Computed values

formula, space group, system, method, remark, result
rhombohedral ZnInPS, "R3m, No. 160", "cadmium dopant on a zinc site, 1 of 7 replaced", DFT-r2SCAN, -, substitutional energy 0.07 eV
cubic MnO2, "Fd-3m, No. 227", -, vdW-DF2, not the ground state, magnetic moment per atom 1.00 μB/atom
hexagonal MgCu5, "P6/mmm, No. 191", "neutral copper-site vacancy (8-fold site), 36-atom supercell, Cu-rich conditions", DFT-r2SCAN, -, E_f 0.99 eV
rhombohedral NbV2C2, "R-3m, No. 166", -, DFT-r2SCAN, -, bulk modulus K 244 GPa
hexagonal FeIrGa, "P-62m, No. 189", "neutral oxygen interstitial, 27-atom simulation cell, with respect to the elemental phases", r2SCAN+rVV10, doubtful: it includes the strain energy of another functional's geometry, E_f -0.41 eV
stannite Cu2HgSnSe4, I-42m, "Fe substituting for Sn, 1 in 4", DFT (LDA), "doubtful: the moment doesn't fit the electron count, so bands are partly filled on this k-mesh", total spin moment per cell 3.685 μ_B; maximum local spin moment 3.024 μ_B
tetragonal YRuSb2(100) surface, "P4/nmm, No. 129", 13.0 Å thick, HSE12s, doubtful: it includes the strain energy of another functional's geometry, γ_surf 1.18 J/m2
orthorhombic Mo3NiB3, "Cmcm, No. 63", "carbon dopant on a boron site (next to 2 B), 1 of 18 replaced", DFT-HSE06, -, DOS within ~0.4 eV of EF 0.276 states/eV per atom
trigonal Sn3As2Se6, "P-3, No. 147", "lead dopant on a tin site (6-fold site), 1 of 9 replaced", MACE-MPA-0 (machine-learned potential), -, substitutional energy -0.32 eV
cubic Cr4AgZnTe8, "F-43m, No. 216", -, DFT-HSE06, -, calculated band gap Eg 0.00 eV
orthorhombic Ti3NTe, "Cmcm, No. 63", -, DFT-r2SCAN, -, DOS within ~0.4 eV of EF 0.680 states/eV per atom
rhombohedral SrSn2As2(11-20) surface, "R-3m, No. 166", 6.3 Å thick, HISS+SOC, -, calculated band gap Eg 1.22 eV
trigonal Sc3RuGa3Ge2, "P31m, No. 157", "tungsten dopant on a scandium site, 1 of 9 replaced", DFT-r2SCAN, -, substitutional energy 3.70 eV
NiAu2Zn2, -, "thin (001)-oriented layer, thickness ≈ 11 Å, indices referred to the ordered cell", optB86b-vdW, -, electron work function 4.58 eV
cubic ordered YSe0.75S0.25, "Pm-3m, No. 221", "titanium dopant on an yttrium site (next to 6 Se), 1 of 16 replaced", DFT-r2SCAN, -, a-axis lattice constant 5.682 Å; mean dopant-site bond length (CN = 6) 2.802 Å; volume change per atom -1.172 %
orthorhombic Ba6Mg5Ag, "Cmmm, No. 65", -, DFT-PBEsol, -, lowest ω_opt(Γ) (< 0 if imaginary) 24.12 cm-1
hexagonal TiCrAs, "P-62m, No. 189", "neutral arsenic antisite on the titanium site, 27-atom host supercell", SOGGA, -, DOS within ~0.4 eV of EF 0.771 states/eV per atom; spin polarization near EF -7.32 %; total spin moment per cell 4.564 μ_B; maximum local spin moment 1.368 μ_B
Pt2Ge, P31m, "Na substituting for Ge (site 1 of 2), 1 in 9", DFT-PBEsol, -, substitutional energy 2.34 eV
orthorhombic ZrTi2Pt4Si4, "Imm2, No. 44", -, DFT-PBEsol, -, calculated band gap Eg 0.00 eV
tetragonal NiAgAl3, "I4mm, No. 107", "indium dopant on an aluminum site (next to 4 Ag and 8 Al), 1 of 15 replaced", DFT-r2SCAN, -, DOS within ~0.4 eV of EF 0.392 states/eV per atom
trigonal ordered HfS1.5Se0.5, "P3m1, No. 156", "neutral hydrogen interstitial, 24-atom host supercell", r2SCAN+D3(BJ), doubtful, calculated largest gap near EF 0.660 eV
CaCuBi, -, "thin (110)-oriented layer, roughly 9 Å in thickness, outermost Ca sites occupied by Mg", DFT-HSE06, -, calculated minimum direct energy gap 0.251 eV
tetragonal MgZr3Pd12, "P4/mmm, No. 123", "neutral magnesium antisite on the palladium site (site 3 of 5), 32-atom simulation cell, with respect to the elemental phases", DFT-PBEsol, -, E_f 0.95 eV
CuMoO4-III(010) surface, -, 14.5 Å thick, BLYP, not the ground state; doubtful, electron work function 6.44 eV
tetragonal ordered Ta0.75Nb0.25Ru, "I4/mmm, No. 139", -, MACE-MPA-0 (machine-learned potential), -, bulk modulus K 217 GPa
cubic CrAsSe, "P213, No. 198", -, HSE12, -, maximum local spin moment 3.169 μ_B
zircon-type ScVO4, -, "tungsten dopant on a scandium site, 1 of 6 replaced", DFT-PBEsol, doubtful: the cell isn't fully relaxed, substitutional energy 6.27 eV
monoclinic Mo2As3(100) surface, "P21/m, No. 11", 12.0 Å thick, DFT-HSE06, doubtful: it includes the strain energy of another functional's geometry, γ_surf 0.92 J/m2
tetragonal PdAu4Ag4, "I4/mmm, No. 139", "platinum dopant on a silver site, 1 of 12 replaced", vdW-DF3-opt1, doubtful: it includes the strain energy of another functional's geometry, substitutional energy 0.22 eV
rhombohedral Rh3Ga2Al2(0001) surface, "R-3m, No. 166", 20.2 Å thick, DFT-PBEsol, -, DOS within ~0.2 eV of EF 0.487 states/eV per atom
orthorhombic ordered In0.75Al0.25P0.75As0.25, "Pmm2, No. 25", "neutral aluminum-site vacancy, 32-atom host supercell", AK13, "doubtful: the moment doesn't fit the electron count, so bands are partly filled on this k-mesh", calculated largest gap near EF 1.127 eV; calculated HOMO-LUMO gap 0.000 eV
CdMn2Br6, P-31m, -, DFT-HSE06, -, calculated band gap Eg 3.95 eV